DFT results

Task: estimate the LAK ΔSCF on r2SCAN geometries result for a Zn atom (neighbours O at 1.82, 2.00, 2.02 and 2.04 Å; nearest metal In at 2.77 Å) in amorphous InGaZnO4 of low density (4.75 g/cm³) (defect-free, quenched sample 5) (remark: not checked against measurements; a learned potential made the glass).
Answer: core-level Zn 2p binding-energy shift (relative to its element's mean in the defect-free film) 0.07 eV

Task: estimate the HSE06 ΔSCF on r2SCAN geometries result for a Zn atom (with a share of the trapped electrons; neighbours O at 1.96 and 2.01 Å; nearest metal Zn at 2.45 Å; 1.54 Å from the defect) at an O vacancy holding one H (charge -1; as H on metal; the missing O was bonded to 1 Ga and 3 Zn; nearest metals Zn at 1.5 Å, Zn at 1.6 Å, Zn at 1.8 Å, Zn at 2.0 Å and Zn at 3.3 Å) in amorphous Ga-Zn oxide (Ga:Zn = 1:2) (remark: not checked against measurements; a learned potential made the glass; metals trap two of the electrons, and in HSE06 such forms are almost never as stable as charge +1; without the cell's charged background, about 0.2 eV higher per unit of positive charge).
Answer: core-level Zn 2p binding-energy shift (relative to its element's mean in the defect-free film) 0.46 eV

Task: estimate the HSE06 ΔSCF result for a Zn atom (bonded to 3 O at 1.86 to 1.92 Å; 1.8 Å from the defect's centre; at the interface) at an O vacancy with added 2 H (charge +4; 0.3 Å into the amorphous InGaZn4O7 from the interface) in a stack of amorphous Al2O3 on amorphous InGaZn4O7 (remark: atoms' shifts narrowly missed their lab check; one small model of the interface; includes a wider rearrangement of the stack; atoms move off their sites; the passivant doesn't stay bonded at the defect).
Answer: core-level Zn 2p binding-energy shift (relative to the same atom without the defect) 1.57 eV

Task: estimate the HSE06 ΔSCF on r2SCAN geometries result for a Zn atom (neighbours O at 1.91, 1.97, 1.99 and 2.04 Å; nearest metal Zn at 3.06 Å; 2.42 Å from the defect) at interstitial H (charge +1; as a hydroxyl; nearest metals Ga at 2.3 Å, Zn at 2.4 Å, Ga at 2.7 Å, Zn at 2.9 Å and Ga at 3.6 Å) in amorphous In-Ga-Zn-O (In:Ga:Zn = 1:1:2) (remark: not checked against measurements; a learned potential made the glass; without the cell's charged background, about 0.2 eV higher per unit of positive charge).
Answer: core-level Zn 2p binding-energy shift (relative to its element's mean in the defect-free film) -0.28 eV

Task: estimate the HSE06 ΔSCF on r2SCAN geometries result for a Zn atom (with a share of the trapped electrons; neighbours O at 1.92 and 2.03 Å; H at 2.01 Å; nearest metal Zn at 2.44 Å; 2.01 Å from the defect) at an O vacancy holding one H (charge -1; as H on metal; the missing O was bonded to 4 Zn; nearest metals Zn at 1.8 Å, Zn at 1.9 Å, Zn at 2.1 Å, Zn at 2.7 Å and Zn at 3.1 Å) in amorphous oxide of In and Zn in the atomic ratio 1:5 (remark: not checked against measurements; a learned potential made the glass; it may ionize in a larger cell; metals trap two of the electrons, and in HSE06 such forms are almost never as stable as charge +1; without the cell's charged background, about 0.2 eV higher per unit of positive charge).
Answer: core-level Zn 2p binding-energy shift (relative to its element's mean in the defect-free film) 0.31 eV

Q: What does LAK ΔSCF on r2SCAN geometries give for a Zn atom (with a share of the trapped electrons; neighbours O at 2.03, 2.03 and 2.04 Å; nearest metal Zn at 2.67 Å; 1.66 Å from the defect) at an O vacancy holding one H (charge -1; as H on metal; the missing O was bonded to 1 Ga and 2 Zn; nearest metals Zn at 1.6 Å, Zn at 1.7 Å, Zn at 2.1 Å, Zn at 2.2 Å and Zn at 3.3 Å) in amorphous In-Ga-Zn-O (In:Ga:Zn = 1:1:4) (remark: not checked against measurements; a learned potential made the glass; it may ionize in a larger cell; metals trap two of the electrons, and in HSE06 such forms are almost never as stable as charge +1; includes a lasting rearrangement of the glass; without the cell's charged background, about 0.2 eV higher per unit of positive charge)?
A: The core-level Zn 2p binding-energy shift (relative to its element's mean in the defect-free film) is -0.03 eV.

Task: estimate the HSE06 ΔSCF on r2SCAN geometries result for a Zn atom (neighbours O at 1.86, 1.87 and 1.92 Å; nearest metal Zn at 2.96 Å; 2.77 Å from the defect) at interstitial H (charge +1; as a hydroxyl; nearest metals Zn at 2.4 Å, Ga at 2.5 Å, Zn at 2.6 Å, Zn at 2.8 Å and Zn at 2.9 Å) in amorphous In-Ga-Zn-O (In:Ga:Zn = 1:3:6) (remark: not checked against measurements; a learned potential made the glass; without the cell's charged background, about 0.2 eV higher per unit of positive charge).
Answer: core-level Zn 2p binding-energy shift (relative to its element's mean in the defect-free film) 0.53 eV

Q: What does PBEsol ΔSCF on HSE06 geometries give for a Zn atom (bonded to 3 O at 1.86 to 2.05 Å; 2.5 Å from the defect's centre; 1.9 Å into the amorphous In3GaZn2O8 from the interface) at an O vacancy with added F (charge +1; 2.6 Å into the amorphous In3GaZn2O8 from the interface) in a stack of amorphous Al2O3 on amorphous In3GaZn2O8 (remark: atoms' shifts narrowly missed their lab check; one small model of the interface)?
A: The core-level Zn 2p binding-energy shift (relative to the same atom without the defect) is 0.62 eV, the initial-state part of the Zn 2p shift (relative to the same atom without the defect) is 0.69 eV and the final-state (screening) part of the Zn 2p shift (relative to the same atom without the defect) is -0.07 eV.